Task: estimate the DFT-r2SCAN result for Sc₄GeCAs (I4mm).
Answer: ε_2^inter(3 eV) 10 and ε_2^inter(5 eV) 8.5

Q: What does DFT-r2SCAN give for MgCu₄Al₈ (I4/mmm)?
A: The lightness (L*) is 90, the a* (CIELAB colour) is -1, the b* is -3 and the C* (CIELAB color) is 3.